We ran DFT-PBEsol on FeMoV2 [Fm-3m, cubic] (cell parameters taken from V2CrFe) (remark: doubtful) and found that its Fermi-surface average of vF is 2.806 10⁵ m/s. We ran DFT-HSE06 on Ba2CuF2O2 [I4/mmm, tetragonal] and found that its cell volume per atom is 16.1 A^3/atom. We ran DFT-PBEsol on FeIr5 [Cmmm, orthorhombic] (+1.2% uniaxial strain parallel to [100]) and found that its cell volume per atom is 13.6 A^3/atom. When LaSeO3F [P-1] (-3% uniaxial strain along [001]) is calculated with DFT-PBEsol, the calculated lowest direct bandgap is 4.444 eV. We ran r2SCAN+SOC on GeInLu2 [Amm2, orthorhombic] and found that its DOS within ~0.2 eV of EF is 0.523 states/eV per atom and its Fermi-surface average of vF is 4.658 10⁵ m/s. We ran DFT-r2SCAN on AsGa5P4 [R3m, rhombohedral] and found that its crystal density is 4.385 g/cm3, its nearest-neighbor distance averaged over all atoms is 2.367 Å, its lattice constant a is 3.885 Å, its cell parameter along the c axis is 47.59 Å and its avg. NN distance at the As site (4 neighbors) is 2.417 Å. We ran DFT-HSE06 on aluminum arsenide (-1% (111) biaxial strain) and found that its calculated lowest direct bandgap is 2.969 eV. Experiment gives unstrained AlAs (zincblende, F-43m) a smallest direct gap of 3.03 eV (300 K, excitonic gap, photoluminescence). We ran DFT-r2SCAN on Al5As2InN4 [R3, rhombohedral] and found that its static dielectric constant is 11.7.